First-principles data

## ScGaN2 in R-3m
DFT (LDA) results
remark: doubtful: it includes the strain energy of another functional's geometry
formation energy: -1.30 eV/atom

## monoclinic TlCu<sub>7</sub>O<sub>4</sub> in No. 12
rSCAN results
remark: doubtful: it includes the strain energy of another functional's geometry
formation energy: -0.52 eV/atom

## rhombohedral GdTlSe<sub>2</sub> in No. 166
MACE-MPA-0 (machine-learned potential) results
formation energy: -1.41 eV/atom

## trigonal Zr<sub>3</sub>TiAs<sub>4</sub> in No. 156
SevenNet-l3i5 (machine-learned potential) results
formation energy: -1.08 eV/atom

## tetragonal Nb<sub>4</sub>CrOsB<sub>4</sub> in No. 83
DFT-HSE06 results
formation energy: -0.67 eV/atom

## cubic Ba<sub>2</sub>IrN<sub>6</sub> in No. 225
MS-PBEl results
formation energy: 1.34 eV/atom

## tetragonal Y<sub>6</sub>In<sub>3</sub>O<sub>2</sub> in No. 139
MS-PBEl results
remark: doubtful: it includes the strain energy of another functional's geometry
formation energy: -1.37 eV/atom

## ZrTe3 in P4/mmm
revTPSS results
formation energy: -0.13 eV/atom

## trigonal HgHfN<sub>2</sub> in No. 156
DFT (LDA) results
formation energy: -0.75 eV/atom

## tetragonal YPtPO in No. 129
mBEEF results
remark: doubtful: it includes the strain energy of another functional's geometry
formation energy: -2.03 eV/atom

## tetragonal MnAg<sub>7</sub> in No. 139
MS-PBEl results
remark: doubtful: it includes the strain energy of another functional's geometry
formation energy: 0.02 eV/atom

## rhombohedral RbNdO<sub>2</sub> in No. 166
DFT-PBEsol results
formation energy: -2.64 eV/atom